We ran DFT-PBEsol on neutral In on the Si site in a sheet of InSiTe3 (30-atom cell) and found that its E_vac − E_F is 5.18 eV.
When a neutral vacancy on the C sublattice (next to 1 C) in disilicon carbide (#10) (24-atom cell) is calculated with AM05, the D(E) averaged from about 0.4 eV below to about 0.4 eV above E_F is 0.200 states/eV per atom.
We ran DFT-PBEsol on the (110) facet of FeCo4 (#87) (13.2 Å film) and found that its average distance from each atom to its closest neighbor is 2.366 Å, its extent of the slab's atomic coordinates along the surface normal is 12.09 Å and its separation of the closest pair of atoms is 2.293 Å.
When a neutral vacancy on the Au sublattice (site 2 of 4) in Au3CuSn4 (#164) (48-atom cell, from the pure elements) is calculated with DFT-PBEsol, the E_f is 0.57 eV.
We ran SevenNet-l3i5+D3(BJ) (machine-learned potential) on Zn2SnGeO6 (#146) and found that its cell volume per atom is 10.6 Å³ per atom.
We ran DFT-r2SCAN on Sr2FeTaO6 (#14) (remark: not the ground state) and found that its magnetic moment per atom is 0.50 Bohr magnetons per atom.
We ran SevenNet-l3i5 (machine-learned potential) on Zr2TaTiO8 (C222) and found that its incompressibility is 153 GPa.
We ran DFT-PBEsol on a (010) thin film of MoRuNi (about 8 Å thick (on the ordered crystal's own axes), with Ir for the outermost Ni) and found that its D(E) averaged from about 0.2 eV below to about 0.2 eV above E_F is 1.086 states/eV per atom.
When Ba on the Cs site in Cs2PdH2 (#139) (1 in 10) is calculated with DFT (LDA), the calculated widest DOS gap near the Fermi level E_F is 1.204 eV and the calculated HOMO-LUMO energy gap ΔE_HL is 0.000 eV.
We ran SevenNet-0 (machine-learned potential) on RbCoBiCl6 (#149) and found that its Hill-averaged shear modulus G_H is 5.61 GPa, its E_VRH is 15.29 GPa, its elastic stiffness coefficient c11 is 33.06 GPa, its elastic stiffness coefficient c12 is 21.70 GPa, its elastic stiffness coefficient c13 is 13.07 GPa and its elastic stiffness coefficient c33 is 18.56 GPa.
We ran DFT-r2SCAN on MgAgCuIn (#216) and found that its ΔE_f is -0.10 eV/atom.
We ran DFT-PBEsol on a (010) thin film of MgCdZn3Te5 (about 9 Å thick (on the ordered crystal's own axes), with O for the outermost Te) and found that its electron affinity χ is 4.23 eV.